Q: What does r²SCAN give for the (100) surface of AuAg4In (Cmmm) (8.2 Å film)?
A: The mean nearest-neighbour distance is 2.881 Å, the slab thickness between the outermost nuclei is 6.532 Å and the minimum nearest-neighbour distance is 2.834 Å.

Q: What does GGA-PBEsol give for a film with its surfaces parallel to the (11-20) planes of InAgSe2 (about 9 Å thick (on the ordered crystal's own axes), with Te for the outermost Se)?
A: The mean nearest-neighbour distance is 2.585 Å, the thickness excluding van der Waals radii is 7.988 Å and the shortest interatomic distance between a substituted site and the remainder of the film is 2.654 Å.

Q: What does HSE give for a (110)-oriented surface of Hg3SnSe4 (Pmn2_1, no. 31) (11.4 Å film)?
A: The mean nearest-neighbour distance is 2.621 Å, the slab thickness between the outermost nuclei is 11.05 Å and the minimum nearest-neighbour distance is 2.562 Å.

Task: estimate the r²SCAN result for the (101) surface of Sc2Cu2Bi (P4/mbm) (10.0 Å film).
Answer: mean nearest-neighbour distance 2.565 Å, slab thickness between the outermost nuclei 8.970 Å and minimum nearest-neighbour distance 2.374 Å

Q: What does r²SCAN give for a (001)-oriented surface of Au3Ni4 (I4/mmm, no. 139) (12.1 Å film)?
A: The mean nearest-neighbour distance is 2.519 Å, the slab thickness between the outermost nuclei is 10.04 Å and the minimum nearest-neighbour distance is 2.403 Å.

Q: What does HSE give for a (010)-oriented surface of PbCsAs (R3m, no. 160) (19.6 Å film)?
A: The mean nearest-neighbour distance is 3.027 Å, the slab thickness between the outermost nuclei is 18.96 Å and the minimum nearest-neighbour distance is 2.614 Å.

Q: What does r²SCAN give for a (11-20)-oriented surface of AgAu3 (P-6m2, no. 187) (5.7 Å film)?
A: The mean nearest-neighbour distance is 2.710 Å, the slab thickness between the outermost nuclei is 4.207 Å and the minimum nearest-neighbour distance is 2.683 Å.

Q: What does r²SCAN give for a (10-10)-oriented surface of ordered Ta1.5Nb1.5Pt (R32, no. 155) (10.5 Å film)?
A: The mean nearest-neighbour distance is 2.653 Å, the slab thickness between the outermost nuclei is 9.152 Å and the minimum nearest-neighbour distance is 2.577 Å.